Calculated properties

Compound & Case & Functional & Remark & Result \\
\hline
sigma-5 (210)[001] symmetric tilt grain boundary in fcc Cu with Pt impurity & one solute atom per 0.86 nm² & GGA-PBEsol & only its sign in r2SCAN was checked against measurements & solute-induced change in the work of separation per solute atom in the Rice-Wang model, solute staying where cleavage leaves it (negative = embrittling) 0.72 eV \\
Al at the coincidence interface of Ru(0001) with two sheets of graphene & one solute atom per 0.82 nm², matched at 13:16 surface cells, rotated by 13.9°, graphene strained by -1% and -1% & rev-vdW-DF2 & the same calculation in r2SCAN missed its lab check; an idealized interface, with no sites tried inside the graphene & solute-induced change in the work of separation per solute atom in the Rice-Wang model, solute on the Ru side after fracture (negative = embrittling) -0.16 eV \\
interstitial F at the RuAl(110)/O-terminated α-quartz SiO2(0001) interface & one solute atom per 1.26 nm², matched at 10:6 surface cells, rotated by 0°, SiO2 strained by 1.1% and -1% & RPBE & the same calculation in r2SCAN missed its lab check; an idealized interface, with no sites tried inside the SiO2; the partner has distorted; the host has moments that may be an artifact; the interface was relaxed in a higher electronic state; the conductor would break within itself first; the fracture surfaces are metastable; the bare oxygen-rich face may have a lower form & free-surface minus interface segregation energy per solute atom (Rice-Wang, negative = embrittling), with the solute on the RuAl fracture surface -1.09 eV \\
Mn at the Ir(111)/α-quartz SiO2(0001) coincidence interface with O-terminated SiO2 & one solute atom per 0.83 nm², matched at 13:4 surface cells, rotated by 13.9°, SiO2 strained by -0.4% and -0.4% & RPBE & the same calculation in r2SCAN missed its lab check; an idealized interface, with no sites tried inside the SiO2; the partner has distorted; the fracture surfaces are metastable; the bare oxygen-rich face may have a lower form & solute-induced change in the work of separation per solute atom in the Rice-Wang model, solute on the Ir side after fracture (negative = embrittling) 0.88 eV \\
Co substituting for Al at the coincidence interface of RuAl(110) with Ta-terminated WC-type TaN(0001) & one solute atom per 1.51 nm², matched at 6:10 surface cells, rotated by 24.7°, TaN strained by 1.6% and -0.5% & RPBE & the same calculation in r2SCAN missed its lab check; an idealized interface, with no sites tried inside the TaN; the conductor would break within itself first & free-surface minus interface segregation energy per solute atom (Rice-Wang, negative = embrittling), with the solute on the TaN fracture surface 1.51 eV \\
Si at the coherent interface of Cu(111) with two sheets of h-BN & one solute atom per 0.66 nm², matched at 1:1 surface cells, rotated by 0°, BN strained by 0.7% and 0.7% & RPBE+D4 & the same calculation in r2SCAN missed its lab check; an idealized interface, with no sites tried inside the BN & solute-induced change in the work of separation per solute atom in the Rice-Wang model, solute on the Cu side after fracture (negative = embrittling) -0.08 eV \\
La at the Σ9 symmetric tilt boundary with GB plane (221) and tilt axis [1-10] in bcc Mo & one solute atom per 0.89 nm² & GGA-PBEsol & only its sign in r2SCAN was checked against measurements & solute-induced change in the work of separation per solute atom in the Rice-Wang model, solute staying where cleavage leaves it (negative = embrittling) -1.39 eV \\
bismuth at the coincidence-lattice interface of molybdenum (110) with the aluminum-terminated (0001) face of α-phase Al2O3 & one solute atom per 0.77 nm², matched at 11:4 surface cells, rotated by 7.1°, Al2O3 strained by 2.4% and -3.9% & r²SCAN & this method missed its lab check; an idealized interface, with no sites tried inside the Al2O3; the cell's two interfaces act on each other across the thin layer & solute-induced change in the work of separation per solute atom in the Rice-Wang model, solute on the Mo side after fracture (negative = embrittling) -3.10 eV; work of separation with solute minus that without, per area (solute on the Mo side of the fracture) -0.64 J/m^2 \\
Ti solute at the Σ5(310)[001] STGB in bcc W & one solute atom per 0.79 nm² & RPBE & only its sign in r2SCAN was checked against measurements & Rice-Wang change in cleavage work per impurity atom (negative when embrittling), impurity at its minimum-energy site on either cleaved surface -0.88 eV \\
N_i at the (101) twin boundary in MnP-type NiSi & one solute atom per 1.01 nm² & r²SCAN & not checked against measurements; the fracture surfaces are metastable & Rice-Wang change in cleavage work per impurity atom (negative when embrittling), impurity at its minimum-energy site on either cleaved surface -0.87 eV; ΔW_sep per unit area with the solute on its preferred fracture surface, at the most stable site -0.14 J/m^2 \\
O_i at the (11-22) twin boundary in WC-type TaN & one solute atom per 0.84 nm² & r²SCAN & not checked against measurements; the host has moments that may be an artifact & Rice-Wang change in cleavage work per impurity atom (negative when embrittling), impurity at its minimum-energy site on either cleaved surface -1.45 eV; ΔW_sep per unit area with the solute on its preferred fracture surface, at the most stable site -0.28 J/m^2; ΔE_seg,surf vs interstitial site in bulk TaN, most stable site on either fracture surface, negative if bound -5.32 eV \\
Mg_Cu at the θ-CuAl2(001) (Al-terminated)/bilayer-graphene coincidence interface & one solute atom per 1.08 nm², matched at 3:20 surface cells, rotated by 15°, graphene strained by 3.5% and -0.4% & RPBE+D4 & the same calculation in r2SCAN missed its lab check; an idealized interface, with no sites tried inside the graphene; its dispersion energy is unsure; its electronic state is unsure; a lower, rearranged form isn't counted; may depend strongly on the coverage; a lower, rearranged form on a fracture surface isn't counted & change in work of separation per solute atom (Rice-Wang model, solute left on the graphene surface, negative for embrittlement) 0.70 eV \\